## Tl2GeF6 (P-3m1), (11-20) face, 11.6 Å slab
r2SCAN meta-GGA results
surface energy: 0.2 J/m2

## ordered W0.5Mo0.5S2, vanadium substitutional on molybdenum in a sheet, substitution level 1/6
r2SCAN meta-GGA results
substitution energy: 0.3 eV

## CaTaPd6 (P4/mmm)
N12 results
density of states within about 0.4 eV of the Fermi level: 0.340 states/eV per atom

## U2Ru2Sn (P4/mbm), Pb(Sn) center, substitution level 1/6
HSE06 hybrid DFT results
density of states within about 0.4 eV of the Fermi level: 0.781 states/eV per atom

## ordered Cs0.5K0.5InPb (P4mm)
HLE17 results
remark: doubtful
density of states within about 0.4 eV of the Fermi level: 0.235 states/eV per atom

## AgInSe2 (R-3m)
optB88-vdW results
density of states within about 0.4 eV of the Fermi level: 0.351 states/eV per atom

## KRbSn2S2O (C2/m)
HSE06 hybrid DFT results
hole mass (harmonic mean over directions): 0.323 m_e

## WTiC2 (Pmm2)
r2SCAN meta-GGA results
lattice constant a: 2.783 Å
lattice constant b: 2.952 Å
lattice constant c: 5.167 Å

## Zr4CN3 (P4/mmm), (110) surface, 9.2 Å film
rVV10 results
remark: doubtful: it includes the strain energy of another functional's geometry
surface energy: 1.7 J/m2

## TiMo7 (P2/m)
HSE06 hybrid DFT results
density of states within about 0.4 eV of the Fermi level: 0.451 states/eV per atom

## TiVAs (P4/nmm), (101) surface, 9.5 Å film
r2SCAN meta-GGA results
work function: 2.9 eV

## Ru3NiAl4 (Pmmm), Co(Ni) center, doped with 25% cobalt
HSE06 hybrid DFT results
density of states within about 0.4 eV of the Fermi level: 0.347 states/eV per atom

## Tl2SeBr6 (I4/m), neutral V(Tl) center, supercell of 36 atoms
r2SCAN meta-GGA results
calculated widest gap near the Fermi level: 1.962 eV
calculated gap between filled and empty levels: 0.000 eV

## Pd6Ge2As (P-62m), (10-10) face, 11.9 Å slab
HSE06 hybrid DFT results
calculated band gap: 0.0 eV

## Ti2PtAl3 (P63/mmc), (10-10) surface, 13.4 Å film
DFT (PBEsol) results
surface energy: 1.7 J/m2

## YbPt2 (Fd-3m), neutral V(Yb) center, 24-atom cell, Yb-rich growth conditions
revTPSS results
remark: doubtful: it includes the strain energy of another functional's geometry
formation energy: 3.7 eV

## half-Heusler TiCoAs
SevenNet-l3i5+D3(BJ) (machine-learned potential) results
shear modulus (Hill average): 51.27 GPa
Young's modulus (Hill average): 136.7 GPa
elastic constant C11: 195.9 GPa
elastic constant C12: 107.2 GPa
elastic constant C44: 56.47 GPa
Poisson's ratio (Hill average): 0.333

## Rb2TeCl2Br4 (I4/m)
DFT-LDA results
calculated widest gap near the Fermi level: 1.899 eV
calculated gap between filled and empty levels: 1.899 eV

## PdAu3Al (C2/m), neutral Pd-on-Au antisite (next to 1 Al, 7 Au and 4 Pd), 30-atom cell, from the pure elements
r2SCAN+SOC results
remark: doubtful: it includes the strain energy of another functional's geometry
formation energy: -0.3 eV

## ordered PbSnS1.75Se0.25 (Pm), Ga(Sn) center (site 1 of 4), substitution level 1/8
v2-sregTM results
calculated gap between filled and empty levels: 0.000 eV

## Ba8AuAg3 (R-3m), neutral Ba vacancy (next to 2 Ag and 1 Au), 24-atom cell
r2SCAN meta-GGA results
mean outward shift of the defect site's first shell of neighbours: -0.114 Å
largest shift of a host atom: 0.242 Å

## Ge5Si3 (Pm), neutral Si-on-Ge antisite (site 5 of 5), 32-atom cell, Ge-rich
TM results
remark: doubtful: it includes the strain energy of another functional's geometry
formation energy: -0.1 eV

## Nb3Mo3Al2C4 (P3m1)
DFT (PBEsol) results
density of states within about 0.4 eV of the Fermi level: 0.535 states/eV per atom

## Zr4C2TeSe (P-6m2), (11-20) surface, 5.2 Å film
HSEsol results
density of states within about 0.2 eV of the Fermi level: 0.307 states/eV per atom

## L12 NbRu3, Si(Ru) center, substitution level 1/24
HSE06 hybrid DFT results
density of states within about 0.4 eV of the Fermi level: 0.795 states/eV per atom

## Ti2FeRh5B2 (P4/mbm), Pd substituting for Rh (14-fold site), 1 in 20
r2SCAN meta-GGA results
substitution energy: 0.7 eV

## Ti2RuNi2Al5 (P4/mmm)
HISS results
calculated band gap: 0.0 eV

## Ca4Pt2Pd (R-3m)
PET-OMat-S (machine-learned potential) results
shear modulus (Hill average): 21.81 GPa
Young's modulus (Hill average): 57.44 GPa
elastic constant C11: 80.27 GPa
elastic constant C12: 40.65 GPa
elastic constant C13: 38.07 GPa
elastic constant C33: 77.31 GPa

## Bi2SSe2 (Pnma), (010) face, 6.1 Å slab
PET-MAD-S 1.6 (machine-learned potential) results
surface energy: 0.4 J/m2

## ordered PtS0.5SeTe0.5 (P2_1), 2D sheet, 1 ML
rVV10 results
mean electron effective mass: 0.62 m_e

## Ti2TaZn6 (P6/mmm), neutral V(Ti) center, vs. pure elements, 27 atoms/cell
DFT (PBEsol) results
formation energy: 2.1 eV

## Hf6GeAs2 (P31m), neutral V(As) center, vs. pure elements, 27 atoms/cell
DFT (PBEsol) results
formation energy: 4.1 eV